LDA run on GaLa₂Ni₄Si₃ [P-4m2, tetragonal], neutral La_Ni defect (site 3 of 3), 30-atom supercell, elemental reference states (remark: doubtful: it includes the strain energy of another functional's geometry) finished: energy of formation = 1.97 eV
SevenNet-0 (machine-learned potential) run on InGa4AlSb6 [Pm], neutral Ga vacancy (site 3 of 4), 24-atom cell, from the pure elements finished: energy of formation = 1.22 eV